Simulation summary

C2/m TaAs2(100) on R-3c LaAlO3(11-20) by r2SCAN+rVV10 -> shortest interatomic distance across the interface 1.98 Å, interface dipole potential step ΔV 0.966 eV